{"compound": "amorphous In-Ga-Zn oxide (In:Ga:Zn = 1:3:2)", "system": "Zn atom (bonded to 4 O; 3.77 Å from the defect) (the lower in coupling of 2 such) at an O vacancy holding two H (charge 0; as two H on metals; the missing O was bonded to 2 Ga and 1 Zn; nearest metals Ga at 1.7 Å, Zn at 2.0 Å, Ga at 2.0 Å, Ga at 3.1 Å and In at 3.4 Å)", "method": "r2SCAN", "remark": "such values missed their lab check; a learned potential made the glass; the sign means little, as η is near 1", "⁶⁷Zn C_Q [MHz]": 17.1, "electric-field-gradient (EFG) asymmetry η": 0.91}
{"compound": "amorphous In-Ga-Zn oxide (In:Ga:Zn = 2:1:1)", "system": "Zn atom (bonded to 4 O; 3.80 Å from the defect) at interstitial H (charge -1; as H on metal; nearest metals Zn at 1.7 Å, In at 2.0 Å, Ga at 2.7 Å, In at 3.2 Å and In at 3.3 Å)", "method": "LAK on r²SCAN geometries", "remark": "such values missed their lab check; a learned potential made the glass; usually not the lowest form at this charge", "⁶⁷Zn C_Q [MHz]": 17.5}
{"compound": "InGaZnO₄ in the amorphous phase", "system": "Zn atom (bonded to 5 O; to 4 O without the defect; 2.58 Å from the defect) at interstitial H (charge -1; as a hydroxyl; nearest metals Ga at 2.4 Å, Ga at 2.4 Å, Zn at 2.6 Å, Zn at 3.1 Å and Zn at 3.1 Å)", "method": "LAK on r²SCAN geometries", "remark": "such values missed their lab check; a learned potential made the glass; metals trap two of the electrons, and in HSE06 such forms are almost never as stable as charge +1; includes a lasting rearrangement of the glass", "⁶⁷Zn C_Q [MHz]": 12.8}
{"compound": "amorphous indium gallium zinc oxide with an atomic ratio of In:Ga:Zn = 4:2:3", "system": "Zn atom (bonded to 4 O at 1.93 to 1.99 Å), non-defective cell, melt-quench realization 4", "method": "HSE06 on r²SCAN geometries", "remark": "such values missed their lab check; a learned potential made the glass", "⁶⁷Zn C_Q [MHz]": 20.1}
{"compound": "amorphous indium gallium zinc oxide with an atomic ratio of In:Ga:Zn = 1:1:4", "system": "Zn atom (bonded to 4 O; 3.61 Å from the defect) at an O vacancy holding one H (charge -1; as H on metal; the missing O was bonded to 1 In and 3 Zn; nearest metals Zn at 1.6 Å, Zn at 1.8 Å, In at 2.0 Å, Zn at 2.1 Å and Zn at 3.5 Å)", "method": "HSE06 on r²SCAN geometries", "remark": "such values missed their lab check; a learned potential made the glass; it may ionize in a larger cell; metals trap two of the electrons, and in HSE06 such forms are almost never as stable as charge +1", "⁶⁷Zn C_Q [MHz]": -33.5}
{"compound": "amorphous indium gallium zinc oxide with an atomic ratio of In:Ga:Zn = 1:3:6", "system": "Zn atom (bonded to 4 O; to 5 O without the defect; 2.01 Å from the defect) at an O vacancy holding one H (charge -1; as H on metal; the missing O was bonded to 1 Ga and 3 Zn; nearest metals Ga at 1.7 Å, Zn at 2.0 Å, Zn at 2.7 Å, Zn at 3.1 Å and Zn at 3.2 Å)", "method": "r2SCAN", "remark": "such values missed their lab check; a learned potential made the glass; it may ionize in a larger cell; metals trap two of the electrons, and in HSE06 such forms are almost never as stable as charge +1; the sign means little, as η is near 1", "⁶⁷Zn C_Q [MHz]": -31.1, "electric-field-gradient (EFG) asymmetry η": 0.93}
{"compound": "non-crystalline In-Zn oxide of metal composition In:Zn = 1:5", "system": "Zn atom (bonded to 4 O at 1.94 to 2.12 Å), non-defective cell, melt-quench realization 1", "method": "r²SCAN with semicore states", "remark": "such values missed their lab check; a learned potential made the glass", "⁶⁷Zn C_Q [MHz]": 39.6}
{"compound": "amorphous Ga-Zn oxide (Ga:Zn = 1:5)", "system": "Zn atom (bonded to 4 O at 1.89 to 2.06 Å), defect-free, quenched sample 1", "method": "HSE06 on r²SCAN geometries", "remark": "such values missed their lab check; a learned potential made the glass", "⁶⁷Zn C_Q [MHz]": -28.2}
{"compound": "amorphous indium gallium zinc oxide with an atomic ratio of In:Ga:Zn = 2:1:2", "system": "Zn atom (with a share of the trapped electrons; neighbours O at 1.94, 1.99 and 2.17 Å; nearest metal In at 2.54 Å; 3.84 Å from the defect) at interstitial H (charge -1; as a hydroxyl; nearest metals Zn at 2.4 Å, In at 2.5 Å, Zn at 2.7 Å, Zn at 2.7 Å and In at 2.9 Å)", "method": "HSE06 on r²SCAN geometries", "remark": "such values missed their lab check; a learned potential made the glass; metals trap two of the electrons, and in HSE06 such forms are almost never as stable as charge +1; includes a lasting rearrangement of the glass", "⁶⁷Zn C_Q [MHz]": -23.4, "electric-field-gradient (EFG) asymmetry η": 0.80}
{"compound": "amorphous indium gallium zinc oxide with an atomic ratio of In:Ga:Zn = 3:1:2", "system": "Zn atom (bonded to 4 O at 1.94 to 2.10 Å), non-defective cell, melt-quench realization 4", "method": "HSE06 on r²SCAN geometries", "remark": "such values missed their lab check; a learned potential made the glass", "⁶⁷Zn C_Q [MHz]": 16.4}
{"compound": "amorphous indium gallium zinc oxide with an atomic ratio of In:Ga:Zn = 5:1:3", "system": "Zn atom (bonded to 5 O; 3.97 Å from the defect) at interstitial H (charge -1; as a hydroxyl; nearest metals Zn at 2.4 Å, In at 2.6 Å, Zn at 2.6 Å, In at 2.7 Å and Zn at 2.9 Å)", "method": "LAK on r²SCAN geometries", "remark": "such values missed their lab check; a learned potential made the glass; it may ionize in a larger cell; metals trap two of the electrons, and in HSE06 such forms are almost never as stable as charge +1; includes a lasting rearrangement of the glass", "⁶⁷Zn C_Q [MHz]": -13.1}
{"compound": "amorphous indium gallium zinc oxide with an atomic ratio of In:Ga:Zn = 1:2:1", "system": "Zn atom (bonded to 4 O; 3.86 Å from the defect) at an O vacancy holding one H (charge +1; as H on metal; the missing O was bonded to 3 Ga; nearest metals Ga at 1.9 Å, Ga at 2.3 Å, Ga at 2.3 Å, Zn at 2.5 Å and Ga at 3.4 Å)", "method": "r2SCAN", "remark": "such values missed their lab check; a learned potential made the glass", "⁶⁷Zn C_Q [MHz]": 26.4, "electric-field-gradient (EFG) asymmetry η": 0.69}